DFT results

Calculations on L21 InCu₂Nd with PBEsol yield a net spin moment of 0.82 Bohr magnetons per atom.